Relaxed structures from a DFT study of these cases:
- HfCl4 adsorbed on a full inhibitor layer of butanoic acid (bound by nPrCOOH → C4H7O2* + ½ H2; 6.1 per nm²) on bare Cu(111)
- the reaction [C4H7O2]* + HfCl4 → Cl* + [C4H7O2]HfCl3* at a full inhibitor layer of butanoic acid (bound by nPrCOOH → C4H7O2* + ½ H2; 6.1 per nm²) on bare Cu(111)
- HfCl4 adsorbed on a full inhibitor layer of butanoic acid (bound by nPrCOOH → C4H7O2* + ½ H2; 6.1 per nm²), less one molecule per cell, on bare Cu(111)
- the reaction HfCl4 → HfCl3* + Cl* at a full inhibitor layer of butanoic acid (bound by nPrCOOH → C4H7O2* + ½ H2; 6.1 per nm²), less one molecule per cell, on bare Cu(111)
- the reaction [C4H7O2]* + HfCl4 → Cl* + [C4H7O2]HfCl3* at a full inhibitor layer of butanoic acid (bound by nPrCOOH → C4H7O2* + ½ H2; 6.1 per nm²), less one molecule per cell, on bare Cu(111)

They can include metastable forms and reference structures, such as a clean host or a free molecule. Learned potentials proposed many of the starting structures, and made any amorphous part.

A slab (C36Cl4Cu108H63HfO18), relaxed in r2SCAN+rVV10 with the first 54 atoms held:
230
Lattice="13.0813 0 0 -6.5407 11.3288 0 0 0 30" pbc="T T F"
Cu 2.907 0 6
Cu 7.267 0 6
Cu 11.628 0 6
Cu 0.727 1.259 6
Cu 5.087 1.259 6
Cu 9.448 1.259 6
Cu -1.454 2.518 6
Cu 2.907 2.518 6
Cu 7.267 2.518 6
Cu 0.727 3.776 6
Cu 5.087 3.776 6
Cu 9.448 3.776 6
Cu -1.454 5.035 6
Cu 2.907 5.035 6
Cu 7.267 5.035 6
Cu -3.634 6.294 6
Cu 0.727 6.294 6
Cu 5.087 6.294 6
Cu -1.454 7.553 6
Cu 2.907 7.553 6
Cu 7.267 7.553 6
Cu -3.634 8.811 6
Cu 0.727 8.811 6
Cu 5.087 8.811 6
Cu -5.814 10.07 6
Cu -1.453 10.07 6
Cu 2.907 10.07 6
Cu 1.454 0 8.056
Cu 5.814 0 8.056
Cu 10.174 0 8.056
Cu -0.727 1.259 8.056
Cu 3.634 1.259 8.056
Cu 7.994 1.259 8.056
Cu 1.454 2.518 8.056
Cu 5.814 2.518 8.056
Cu 10.174 2.518 8.056
Cu -0.727 3.776 8.056
Cu 3.634 3.776 8.056
Cu 7.994 3.776 8.056
Cu -2.907 5.035 8.056
Cu 1.454 5.035 8.056
Cu 5.814 5.035 8.056
Cu -0.727 6.294 8.056
Cu 3.634 6.294 8.056
Cu 7.994 6.294 8.056
Cu -2.907 7.553 8.056
Cu 1.454 7.553 8.056
Cu 5.814 7.553 8.056
Cu -5.087 8.811 8.056
Cu -0.727 8.811 8.056
Cu 3.634 8.811 8.056
Cu -2.907 10.07 8.056
Cu 1.454 10.07 8.056
Cu 5.814 10.07 8.056
Cu 2.171 1.248 10.109
Cu 6.522 1.225 10.109
Cu 10.864 1.235 10.084
Cu 0 2.515 10.073
Cu 4.337 2.501 10.144
Cu 8.721 2.515 10.094
Cu 6.512 3.768 10.096
Cu 10.9 3.752 10.088
Cu -0.008 5.03 10.144
Cu 4.332 4.986 10.127
Cu 8.707 5.023 10.129
Cu -2.193 6.281 10.108
Cu 6.549 6.268 10.118
Cu -0.001 7.526 10.097
Cu 4.344 7.51 10.078
Cu 8.702 7.542 10.145
Cu -2.212 8.791 10.08
Cu 2.191 8.784 10.116
Cu 6.541 8.787 10.094
Cu 4.331 10.043 10.082
Cu -4.389 10.062 10.137
Cu 0.007 10.068 10.109
Cu -2.189 11.289 10.084
Cu 6.526 11.295 10.086
Cu 2.162 3.758 10.164
Cu 2.177 6.285 10.151
Cu 2.159 11.305 10.158
Cu 7.255 2.489 12.042
Cu 11.619 2.454 12.047
Cu 5.079 8.771 12.035
Cu 0.714 1.206 12.063
Cu 5.092 1.208 12.11
Cu 9.463 3.753 12.129
Cu -1.483 5.011 12.133
Cu 5.077 6.243 12.065
Cu -1.455 7.524 12.088
Cu -3.675 8.837 12.146
Cu 0.779 8.809 12.075
Cu -1.417 10.009 12.073
Cu -3.642 11.311 12.115
Cu 5.025 11.262 12.058
Cu 9.416 1.268 12.156
Cu 2.831 2.497 12.222
Cu 5.078 3.718 12.209
Cu 0.672 3.776 12.17
Cu 2.906 5.018 12.185
Cu 7.261 4.982 12.163
Cu -3.65 6.33 12.154
Cu 0.709 6.315 12.197
Cu 7.2 7.519 12.178
Cu 2.939 7.553 12.204
Cu 2.896 10.064 12.202
Cu 7.197 10.064 12.198
Cu 0.704 11.32 12.275
O -0.578 1.552 13.701
O 4.132 0.424 13.778
O -1.209 8.718 13.772
O 10.551 4.257 13.884
O 9.159 1.563 14.073
O 7.349 4.597 14.095
O 2.757 5.122 14.114
O -3.414 6.295 14.13
O 6.994 7.676 14.122
O 3.616 7.83 14.081
O -3.388 9.046 14.118
O 0.363 3.522 14.15
O 5.339 3.605 14.186
O 0.863 6.335 14.163
O 7.018 9.922 14.187
O 3.252 10.04 14.173
O 7.295 0.326 14.294
O 2.78 2.133 14.255
C -0.059 2.409 14.513
C -2.231 8.843 14.539
C 3.599 1.263 14.603
C -3.002 5.211 14.597
C 6.374 4.087 14.719
C 1.807 5.69 14.711
C 7.143 8.781 14.717
C 3.624 8.947 14.678
C 8.275 0.966 14.759
H 11.443 0.642 15.894
H 0.738 1.142 15.942
H 5.059 1.742 15.922
C 0.03 1.972 15.94
C 4.124 1.18 16.005
H -0.04 7.865 15.973
C -2.001 8.716 16.016
H -0.056 9.595 15.995
C 10.079 5.024 16.087
C 4.131 8.962 16.098
H 4.429 0.151 16.205
C 6.492 4.084 16.226
H -0.978 4.338 16.191
C 1.769 5.544 16.212
H 7.439 5.988 16.159
H 8.395 8.032 16.209
H 4.769 8.087 16.228
C 7.521 8.688 16.179
H 4.74 9.859 16.237
C 8.517 1.042 16.254
H 11.02 2.285 16.262
H 9.646 4.043 16.309
H -2.491 7.782 16.319
H -4.482 10.52 16.302
H 9.346 0.347 16.423
H 1.21 4.619 16.389
H 3.687 4.635 16.404
H -1.137 6.057 16.358
C -0.543 8.719 16.432
C 11.762 1.513 16.472
H 8.938 2.029 16.459
H 0.455 2.772 16.548
H 7.37 3.484 16.484
H 9.443 5.787 16.539
H -2.564 9.509 16.516
H 5.764 6.059 16.618
H 1.169 6.349 16.642
H 5.614 3.612 16.667
C -1.59 5.108 16.657
H 3.695 6.354 16.665
H 6.732 8.151 16.709
C 6.686 5.494 16.771
H 6.921 10.641 16.758
H 2.952 2.757 16.861
C 3.128 5.446 16.875
C -5.276 10.009 16.853
H 2.387 8.055 16.968
H 2.367 9.797 17.015
H 0.42 11.093 17.004
H 6.576 1.459 17.055
C 3.275 1.749 17.128
C 3.017 8.929 17.14
C 7.382 0.746 17.212
H 2.365 1.157 17.24
C -0.418 8.701 17.949
C 11.795 1.214 17.964
H 12.487 0.403 18.204
C -1.59 4.969 18.17
C 7.075 5.498 18.241
H 10.806 0.933 18.334
H 0.622 8.71 18.276
C -4.909 9.839 18.321
H 4.892 2.416 18.429
H 8.024 4.975 18.398
C 2.995 5.239 18.376
H -0.891 7.81 18.371
H -4.019 9.214 18.439
H -0.911 9.572 18.393
C 4.027 1.749 18.454
H -0.958 2.099 18.517
H -2.053 4.028 18.475
C 3.598 8.894 18.547
H 2.438 4.323 18.593
H -0.575 4.996 18.576
H -2.161 5.775 18.641
H 7.192 6.517 18.62
H 4.396 0.746 18.692
C 7.84 0.831 18.662
H 4.226 8.009 18.687
H 4.222 9.772 18.731
H 2.451 6.067 18.841
H -4.707 10.799 18.804
H 8.62 0.095 18.881
H 8.251 1.82 18.885
H 6.323 4.999 18.857
H 3.967 5.162 18.869
H 7.359 9.358 18.872
H 3.385 2.071 19.275
H 2.818 8.872 19.311
H 7.013 0.653 19.353
Cl 0.851 2.849 20.742
Cl 10.153 2.745 21.118
Cl 5.621 10.858 21.223
Hf -0.933 1.774 21.734
Cl -0.715 1.985 24.013

A slab (C36Cl4Cu108H63HfO18), relaxed in r2SCAN+rVV10 with the first 54 atoms held:
230
Lattice="13.0813 0 0 -6.5407 11.3288 0 0 0 30" pbc="T T F"
Cu 2.907 0 6
Cu 7.267 0 6
Cu 11.628 0 6
Cu 0.727 1.259 6
Cu 5.087 1.259 6
Cu 9.448 1.259 6
Cu -1.454 2.518 6
Cu 2.907 2.518 6
Cu 7.267 2.518 6
Cu 0.727 3.776 6
Cu 5.087 3.776 6
Cu 9.448 3.776 6
Cu -1.454 5.035 6
Cu 2.907 5.035 6
Cu 7.267 5.035 6
Cu -3.634 6.294 6
Cu 0.727 6.294 6
Cu 5.087 6.294 6
Cu -1.454 7.553 6
Cu 2.907 7.553 6
Cu 7.267 7.553 6
Cu -3.634 8.811 6
Cu 0.727 8.811 6
Cu 5.087 8.811 6
Cu -5.814 10.07 6
Cu -1.453 10.07 6
Cu 2.907 10.07 6
Cu 1.454 0 8.056
Cu 5.814 0 8.056
Cu 10.174 0 8.056
Cu -0.727 1.259 8.056
Cu 3.634 1.259 8.056
Cu 7.994 1.259 8.056
Cu 1.454 2.518 8.056
Cu 5.814 2.518 8.056
Cu 10.174 2.518 8.056
Cu -0.727 3.776 8.056
Cu 3.634 3.776 8.056
Cu 7.994 3.776 8.056
Cu -2.907 5.035 8.056
Cu 1.454 5.035 8.056
Cu 5.814 5.035 8.056
Cu -0.727 6.294 8.056
Cu 3.634 6.294 8.056
Cu 7.994 6.294 8.056
Cu -2.907 7.553 8.056
Cu 1.454 7.553 8.056
Cu 5.814 7.553 8.056
Cu -5.087 8.811 8.056
Cu -0.727 8.811 8.056
Cu 3.634 8.811 8.056
Cu -2.907 10.07 8.056
Cu 1.454 10.07 8.056
Cu 5.814 10.07 8.056
Cu 2.17 1.249 10.112
Cu 6.524 1.24 10.115
Cu 10.87 1.238 10.073
Cu 0.004 2.514 10.075
Cu 4.337 2.501 10.137
Cu 8.715 2.528 10.089
Cu 6.526 3.752 10.126
Cu 10.905 3.751 10.082
Cu 0 5.029 10.134
Cu 4.339 4.98 10.118
Cu 8.71 5.026 10.124
Cu -2.192 6.278 10.101
Cu 2.18 6.279 10.135
Cu 6.555 6.269 10.108
Cu -0.004 7.52 10.086
Cu 4.354 7.507 10.071
Cu 8.7 7.542 10.141
Cu -2.216 8.784 10.072
Cu 2.188 8.786 10.097
Cu 6.529 8.788 10.113
Cu 4.336 10.031 10.083
Cu -4.391 10.059 10.132
Cu -0.003 10.062 10.087
Cu -2.192 11.29 10.078
Cu 2.154 11.304 10.127
Cu 6.532 11.297 10.085
Cu 2.169 3.76 10.162
Cu 5.095 6.227 12.049
Cu 5.019 11.264 12.042
Cu 0.707 1.214 12.078
Cu 5.08 1.202 12.101
Cu 9.442 1.257 12.107
Cu 11.62 2.449 12.055
Cu 7.288 2.47 12.116
Cu 9.493 3.778 12.119
Cu -1.463 5.01 12.119
Cu -1.449 7.517 12.084
Cu 2.929 7.55 12.149
Cu -3.676 8.839 12.145
Cu 0.774 8.793 12.054
Cu 5.064 8.758 12.083
Cu -1.437 9.998 12.053
Cu -3.65 11.315 12.116
Cu 2.837 2.509 12.219
Cu 5.095 3.709 12.206
Cu 0.681 3.784 12.166
Cu 2.922 5.029 12.19
Cu 7.277 4.998 12.158
Cu -3.633 6.331 12.153
Cu 0.724 6.315 12.19
Cu 7.215 7.528 12.18
Cu 2.869 10.089 12.179
Cu 7.188 10.074 12.198
Cu 0.668 11.271 12.208
O -0.605 1.621 13.744
O 4.114 0.446 13.78
O 8.445 1.919 13.831
O -1.194 8.731 13.761
O 10.481 4.208 13.928
O 3.947 8.027 13.896
O 7.283 4.78 14.103
O 2.829 5.239 14.131
O -3.35 6.307 14.12
O 7.089 7.712 14.125
O -3.369 9.068 14.115
O 0.387 3.579 14.151
O 5.395 3.57 14.173
O 0.906 6.404 14.157
O 7.028 9.957 14.188
O 3.16 10.102 14.187
O 7.152 0.151 14.274
O 2.801 2.184 14.259
C -0.057 2.48 14.532
C -2.211 8.867 14.532
C 7.94 1.046 14.636
C 3.607 1.3 14.603
C -3.001 5.21 14.612
C 3.724 9.064 14.61
C 6.367 4.168 14.714
C 1.857 5.781 14.717
C 7.192 8.82 14.718
H 5.096 1.74 15.911
H 11.486 0.703 15.988
H 0.77 1.231 15.958
C 4.142 1.212 16.003
C 0.056 2.057 15.963
H 0.008 7.962 15.95
C -1.975 8.754 16.009
C 4.203 9.024 16.035
H -0.059 9.691 15.989
H 9.279 0.443 16.092
C 8.436 1.142 16.059
C 10.089 5.08 16.11
H 4.41 0.175 16.211
H 8.869 2.135 16.189
C 6.473 4.16 16.223
H -0.971 4.386 16.209
C 1.791 5.633 16.217
H 7.443 6.049 16.18
H -4.644 8.089 16.227
H 4.803 8.124 16.157
C 7.564 8.743 16.183
H 4.855 9.889 16.189
H -2.439 7.809 16.315
H -4.449 10.583 16.285
H 11.051 2.35 16.36
H 9.644 4.118 16.378
H 1.227 4.707 16.375
H 3.707 4.733 16.442
H -1.118 6.106 16.351
C -0.516 8.798 16.421
C 11.811 1.587 16.543
H 7.341 3.545 16.481
H 9.468 5.87 16.535
H -2.558 9.533 16.506
H 0.492 2.861 16.556
H 5.769 6.137 16.636
H 1.18 6.434 16.639
H 5.589 3.687 16.652
C -1.575 5.166 16.667
H 3.698 6.447 16.741
H 6.772 8.214 16.717
H -6.125 10.701 16.746
H 3.03 2.836 16.845
C 6.683 5.558 16.786
C -5.238 10.073 16.844
C 3.132 5.531 16.914
H 2.409 8.201 16.888
H 2.475 9.941 16.938
H 0.493 11.165 17.034
H 6.61 1.522 17.112
C 3.317 1.82 17.123
C 3.081 9.043 17.068
C 7.45 0.833 17.172
H 2.386 1.262 17.237
C -0.378 8.769 17.936
C 11.912 1.301 18.033
H 12.633 0.51 18.248
C -1.565 5.047 18.183
C 7.067 5.541 18.257
H 0.664 8.828 18.254
C -4.865 9.916 18.312
H 10.947 1 18.447
H 4.952 2.442 18.424
H 8.008 5.003 18.411
C 2.963 5.291 18.407
H -0.801 7.852 18.354
H -3.974 9.292 18.43
H -0.908 9.61 18.395
C 8.084 0.955 18.55
C 4.065 1.804 18.45
H -2.03 4.111 18.504
C 3.652 8.975 18.477
H -0.838 2.198 18.564
H 2.409 4.367 18.592
H -0.548 5.073 18.583
H -2.129 5.861 18.647
H 7.197 6.553 18.649
H 4.236 8.061 18.618
H 8.882 0.222 18.692
H 4.399 0.792 18.698
H 8.519 1.949 18.696
H 4.317 9.822 18.669
H -4.66 10.878 18.789
H 6.306 5.044 18.865
H 3.924 5.21 18.92
H 2.403 6.106 18.875
H 7.407 9.438 18.871
H 2.868 8.988 19.238
H 7.346 0.798 19.34
H 3.433 2.155 19.268
Cl 0.929 2.937 20.832
Cl 10.229 2.809 21.153
Cl 5.697 10.926 21.233
Hf -0.862 1.834 21.778
Cl -0.672 2.007 24.061

A slab (C36Cl4Cu108H63HfO18), relaxed in r2SCAN+rVV10 with the first 54 atoms held:
230
Lattice="13.0813 0 0 -6.5407 11.3288 0 0 0 30" pbc="T T F"
Cu 2.907 0 6
Cu 7.267 0 6
Cu 11.628 0 6
Cu 0.727 1.259 6
Cu 5.087 1.259 6
Cu 9.448 1.259 6
Cu -1.454 2.518 6
Cu 2.907 2.518 6
Cu 7.267 2.518 6
Cu 0.727 3.776 6
Cu 5.087 3.776 6
Cu 9.448 3.776 6
Cu -1.454 5.035 6
Cu 2.907 5.035 6
Cu 7.267 5.035 6
Cu -3.634 6.294 6
Cu 0.727 6.294 6
Cu 5.087 6.294 6
Cu -1.454 7.553 6
Cu 2.907 7.553 6
Cu 7.267 7.553 6
Cu -3.634 8.811 6
Cu 0.727 8.811 6
Cu 5.087 8.811 6
Cu -5.814 10.07 6
Cu -1.453 10.07 6
Cu 2.907 10.07 6
Cu 1.454 0 8.056
Cu 5.814 0 8.056
Cu 10.174 0 8.056
Cu -0.727 1.259 8.056
Cu 3.634 1.259 8.056
Cu 7.994 1.259 8.056
Cu 1.454 2.518 8.056
Cu 5.814 2.518 8.056
Cu 10.174 2.518 8.056
Cu -0.727 3.776 8.056
Cu 3.634 3.776 8.056
Cu 7.994 3.776 8.056
Cu -2.907 5.035 8.056
Cu 1.454 5.035 8.056
Cu 5.814 5.035 8.056
Cu -0.727 6.294 8.056
Cu 3.634 6.294 8.056
Cu 7.994 6.294 8.056
Cu -2.907 7.553 8.056
Cu 1.454 7.553 8.056
Cu 5.814 7.553 8.056
Cu -5.087 8.811 8.056
Cu -0.727 8.811 8.056
Cu 3.634 8.811 8.056
Cu -2.907 10.07 8.056
Cu 1.454 10.07 8.056
Cu 5.814 10.07 8.056
Cu 2.174 1.233 10.085
Cu 10.892 1.244 10.14
Cu 6.525 1.253 10.106
Cu -0.035 2.505 10.082
Cu 4.349 2.493 10.084
Cu 8.715 2.507 10.088
Cu 2.172 3.769 10.091
Cu 6.537 3.757 10.107
Cu -0.026 5.018 10.108
Cu 4.345 5.011 10.121
Cu 8.709 5.036 10.122
Cu 2.176 6.267 10.068
Cu 6.541 6.286 10.085
Cu -0.037 7.547 10.073
Cu 4.359 7.522 10.139
Cu -2.204 8.795 10.148
Cu 2.175 8.793 10.091
Cu 6.533 8.781 10.102
Cu -4.366 10.047 10.129
Cu 4.348 10.034 10.125
Cu -0.018 10.062 10.06
Cu -2.193 11.316 10.13
Cu 2.185 11.31 10.098
Cu 6.536 11.322 10.073
Cu 10.9 3.758 10.154
Cu -2.19 6.284 10.166
Cu -4.34 7.537 10.172
Cu 0.687 6.296 12.028
Cu 0.694 8.83 12.036
Cu 7.255 0 12.071
Cu 9.426 1.234 12.148
Cu 0.718 1.265 12.055
Cu 2.914 2.515 12.071
Cu 7.269 2.487 12.147
Cu 5.068 3.731 12.111
Cu 0.716 3.78 12.083
Cu 9.417 3.754 12.112
Cu 7.225 4.988 12.114
Cu 2.896 7.509 12.096
Cu 7.277 7.539 12.11
Cu -1.428 10.095 12.112
Cu 7.24 10.058 12.071
Cu 5.056 11.308 12.105
Cu 2.902 0.03 12.153
Cu 5.103 1.256 12.177
Cu 11.577 2.463 12.242
Cu -1.418 5.004 12.208
Cu 2.9 5.004 12.174
Cu 5.079 6.231 12.15
Cu 9.457 6.236 12.24
Cu -1.466 7.551 12.203
Cu 5.034 8.719 12.18
Cu -3.652 8.84 12.242
Cu 2.857 10.07 12.16
O 0.995 2.499 13.685
O 1.694 7.204 13.709
O 6.253 10.688 13.704
O 4.634 2.492 13.856
O 6.062 5.522 13.878
O 7.339 7.345 14.046
O -1 10.006 13.994
O 2.761 0.132 14.115
O 9.449 5.394 14.067
O 2.515 9.889 14.099
Cl 8.42 2.228 14.248
O -1.456 4.911 14.201
O 2.491 5.176 14.172
O -1.258 7.782 14.155
O 5.091 8.853 14.22
O -3.815 9.221 14.18
O -1.115 2.128 14.294
C 1.851 6.199 14.501
C 0.058 2.421 14.583
C 6.721 6.396 14.564
C 5.669 9.9 14.555
C -2.622 4.919 14.688
C -1.129 8.928 14.657
C -3.84 10.358 14.729
C 4.915 2.481 15.09
C 2.095 9.998 15.258
H 3.407 3.854 15.511
O 5.716 1.609 15.556
O 1.204 10.867 15.58
H 0.198 5.762 15.651
H 5.002 4.391 15.819
C 1.14 6.299 15.816
H 10.569 3.209 15.882
H 0.862 7.339 15.945
H 3.071 8.242 15.923
C 5.698 10.428 15.949
C 0.492 2.824 15.968
H 1.578 2.895 15.953
C 4.335 3.538 15.98
C 10.202 4.23 16.01
H 6.497 11.158 15.954
H 0.107 3.844 16.057
H 9.127 4.176 16.139
C 6.706 6.269 16.052
C -1.084 9.089 16.148
H 4.797 11.043 16.062
C -3.997 10.384 16.234
H 6.593 5.219 16.309
H 8.159 7.818 16.298
H 8.785 6.216 16.419
H 5.795 6.78 16.391
H -0.041 9.234 16.413
C 2.715 9.18 16.352
H -1.538 10.046 16.392
H -5.063 10.281 16.423
H 2.594 1.169 16.509
Hf 7.416 1.226 16.632
H -2.667 7.732 16.588
H -3.558 9.476 16.641
H 3.608 9.763 16.556
H 4.134 0.398 16.715
C 7.945 6.836 16.721
H -1.081 7.053 16.692
H 2.141 4.709 16.822
C 3.075 0.289 16.937
C -1.654 7.941 16.937
H 6.768 8.862 16.911
C 1.903 5.752 17.011
H 0.475 1.018 17.099
H 12.014 1.839 17.073
C 0.009 1.998 17.149
H -1.16 4.892 17.089
H 2.866 6.267 17.077
H 5.056 8.701 17.078
C 5.862 9.432 17.086
C -2.238 4.857 17.244
H -2.566 5.885 17.327
Cl 9.657 0.949 17.48
C 4.196 3.211 17.471
H 3.184 2.847 17.648
Cl 7.398 3.382 17.634
H 1.187 8.308 17.589
H 4.848 2.377 17.715
C 1.989 9.034 17.678
H 1.513 9.975 17.935
H 5.366 4.914 18.183
C 7.84 6.879 18.238
H 0.133 5.518 18.253
C 1.163 5.854 18.343
C 2.887 0.238 18.447
C -1.631 8.171 18.441
C 5.951 10.111 18.447
Cl 6.279 0.264 18.473
C 0.362 2.592 18.502
C 4.483 4.342 18.459
H 1.439 2.728 18.615
H 10.729 3.109 18.559
C 10.53 4.178 18.571
H 3.653 5.035 18.555
H 6.96 7.438 18.564
H 3.485 7.748 18.636
H 6.894 10.643 18.551
H 5.147 10.834 18.593
H 1.847 0.368 18.736
H -0.113 3.553 18.662
H 7.76 5.876 18.658
H 1.13 6.865 18.733
H 8.717 7.357 18.68
H -2.313 8.969 18.735
H 9.484 4.307 18.837
H -0.639 8.465 18.788
C 2.901 8.652 18.835
H 3.463 1.017 18.945
H -3.316 10.613 18.853
H -1.922 7.268 18.984
H 1.641 5.232 19.099
H 3.593 9.462 19.054
H 0.03 1.926 19.302
H 5.905 9.379 19.254
H 4.672 3.922 19.449
H -1.953 4.63 19.366
H 2.315 8.474 19.739

A slab (C36Cl4Cu108H63HfO18), relaxed in r2SCAN+rVV10 with the first 54 atoms held:
230
Lattice="13.0813 0 0 -6.5407 11.3288 0 0 0 30" pbc="T T F"
Cu 2.907 0 6
Cu 7.267 0 6
Cu 11.628 0 6
Cu 0.727 1.259 6
Cu 5.087 1.259 6
Cu 9.448 1.259 6
Cu -1.454 2.518 6
Cu 2.907 2.518 6
Cu 7.267 2.518 6
Cu 0.727 3.776 6
Cu 5.087 3.776 6
Cu 9.448 3.776 6
Cu -1.454 5.035 6
Cu 2.907 5.035 6
Cu 7.267 5.035 6
Cu -3.634 6.294 6
Cu 0.727 6.294 6
Cu 5.087 6.294 6
Cu -1.454 7.553 6
Cu 2.907 7.553 6
Cu 7.267 7.553 6
Cu -3.634 8.811 6
Cu 0.727 8.811 6
Cu 5.087 8.811 6
Cu -5.814 10.07 6
Cu -1.453 10.07 6
Cu 2.907 10.07 6
Cu 1.454 0 8.056
Cu 5.814 0 8.056
Cu 10.174 0 8.056
Cu -0.727 1.259 8.056
Cu 3.634 1.259 8.056
Cu 7.994 1.259 8.056
Cu 1.454 2.518 8.056
Cu 5.814 2.518 8.056
Cu 10.174 2.518 8.056
Cu -0.727 3.776 8.056
Cu 3.634 3.776 8.056
Cu 7.994 3.776 8.056
Cu -2.907 5.035 8.056
Cu 1.454 5.035 8.056
Cu 5.814 5.035 8.056
Cu -0.727 6.294 8.056
Cu 3.634 6.294 8.056
Cu 7.994 6.294 8.056
Cu -2.907 7.553 8.056
Cu 1.454 7.553 8.056
Cu 5.814 7.553 8.056
Cu -5.087 8.811 8.056
Cu -0.727 8.811 8.056
Cu 3.634 8.811 8.056
Cu -2.907 10.07 8.056
Cu 1.454 10.07 8.056
Cu 5.814 10.07 8.056
Cu 2.151 1.238 10.056
Cu 6.516 1.206 10.117
Cu 10.87 1.245 10.088
Cu -0.011 2.519 10.092
Cu 4.346 2.468 10.079
Cu 8.723 2.494 10.105
Cu 2.173 3.764 10.119
Cu 6.529 3.763 10.061
Cu 10.884 3.766 10.12
Cu -0.019 5.02 10.149
Cu 4.338 5.006 10.12
Cu 8.689 5.023 10.076
Cu -2.173 6.267 10.109
Cu 6.54 6.309 10.099
Cu 0.001 7.533 10.088
Cu 4.34 7.514 10.098
Cu 8.711 7.549 10.13
Cu -2.197 8.774 10.124
Cu 2.177 8.788 10.141
Cu 6.538 8.798 10.1
Cu -4.376 10.026 10.14
Cu 0.012 10.048 10.138
Cu 4.335 10.069 10.082
Cu -2.195 11.289 10.08
Cu 6.536 11.295 10.091
Cu 2.178 6.273 10.159
Cu 2.169 11.313 10.187
Cu 7.231 2.475 12.043
Cu 5.067 3.639 12.041
Cu 5.086 8.804 12.034
Cu 0.701 1.252 12.063
Cu 2.872 2.473 12.075
Cu 11.59 2.523 12.083
Cu 9.344 3.792 12.103
Cu 7.231 5.037 12.086
Cu 0.724 6.273 12.146
Cu 5.094 6.298 12.111
Cu 9.429 6.294 12.071
Cu -1.466 7.506 12.139
Cu -1.461 10.031 12.098
Cu -3.685 11.287 12.055
Cu 5.068 11.307 12.074
Cu 5.084 1.147 12.151
Cu 9.4 1.3 12.221
Cu 0.709 3.761 12.158
Cu -1.52 5.004 12.219
Cu 2.916 4.986 12.216
Cu 2.954 7.518 12.205
Cu 7.298 7.602 12.187
Cu 0.724 8.803 12.153
Cu 2.934 10.051 12.185
Cu 7.24 10.083 12.196
Cu -3.59 8.784 12.283
Cu 0.728 11.307 12.27
O 2.548 1.243 13.715
O 11.914 1.293 13.688
O 6.136 5.552 13.742
O 5.226 3.533 13.992
O 9.047 4.333 13.991
Cl 0.022 7.529 14.014
O 4.697 0.804 14.095
O 0.824 3.806 14.091
O 7.32 7.872 14.141
O 3.323 9.909 14.109
O 9.762 1.457 14.245
O -1.84 4.759 14.17
O 2.785 4.881 14.201
O 3.231 7.67 14.165
O -2.978 9.18 14.248
O 6.954 10.081 14.176
O 0.771 11.266 14.29
C 3.539 1.03 14.508
C 10.946 1.221 14.55
C 5.617 4.627 14.459
C 1.739 4.412 14.729
C 10.123 4.462 14.66
C 3.223 8.801 14.721
C 6.978 8.94 14.722
H 6.248 2.143 15.185
H -3.696 6.924 15.182
C 7.084 0.264 15.45
C -2.637 8.749 15.367
H 7.896 2.153 15.741
H 5.158 11.075 15.738
H 1.23 0.516 15.872
C 11.356 0.771 15.915
C 6.921 1.683 15.909
H 1.479 2.221 15.92
C 5.441 4.908 15.899
H 4.816 5.801 15.928
C -3.04 7.404 15.909
C 3.276 1.062 15.977
H -2.111 6.83 15.974
C 10.006 4.225 16.14
C 6.481 8.804 16.142
H 5.409 9.004 16.087
H 12.259 1.321 16.189
H 9.408 3.321 16.249
C 1.449 4.642 16.195
H 1.074 5.672 16.231
H 7.299 5.928 16.169
C 3.025 8.878 16.213
O -1.913 9.465 16.158
H -1.156 3.382 16.307
H 4.872 4.093 16.332
H 1.966 9.116 16.326
H 3.646 0.117 16.382
C 1.828 1.288 16.356
H 3.934 1.833 16.391
H 0.6 4.015 16.439
H 6.577 7.759 16.426
O 0.47 10.684 16.385
H 9.386 5.027 16.534
H 7.341 4.243 16.614
H 2.704 6.841 16.626
H 3.553 9.751 16.587
H 9.414 0.286 16.676
H -1.21 5.057 16.734
C 6.728 5.142 16.67
H 4.377 7.32 16.707
C -1.746 4.116 16.857
C 10.303 0.827 17.002
C 3.367 7.624 16.981
H -4.927 9.871 16.993
H 9.989 1.856 17.147
H 2.969 3.457 17.145
H 8.301 7.448 17.149
H 6.643 10.715 17.093
H 3.318 5.159 17.157
C 7.09 9.731 17.191
C 6.418 1.884 17.343
C 2.515 4.441 17.263
C -3.711 7.551 17.296
H 5.735 2.733 17.36
H 5.777 1.041 17.638
H -3.561 8.573 17.636
Cl -0.055 7.451 17.69
Hf -0.609 9.73 17.736
C 1.638 1.279 17.865
H 0.62 1.563 18.141
C 6.421 5.484 18.121
H 8.047 3.012 18.208
H 5.857 6.415 18.198
H 1.839 0.297 18.286
C 10.802 0.274 18.328
C -1.811 3.74 18.345
H 9.456 5.623 18.346
H 4.482 10.539 18.256
H 2.317 1.97 18.363
C 7.48 2.1 18.408
H 8.172 1.264 18.459
C -3.303 6.655 18.458
C 3.291 7.759 18.493
H -1.083 2.965 18.585
H 10.292 3.355 18.64
H 5.814 4.7 18.583
H -2.229 6.653 18.617
C 6.885 9.239 18.617
H 11.718 0.771 18.65
C 1.917 4.571 18.659
H 7.325 5.592 18.72
H 1.089 3.877 18.806
H 1.537 5.578 18.829
H 2.275 7.926 18.839
H 7.432 8.318 18.817
H 5.834 9.036 18.82
H 3.885 8.6 18.853
H -1.592 4.59 18.989
H 3.668 6.857 18.98
H 10.058 0.395 19.116
Cl -2.423 10.416 19.1
H 7.222 9.986 19.337
H 7.023 2.202 19.393
H 2.666 4.363 19.427
H -3.765 7.037 19.372
Cl 0.952 10.196 19.481
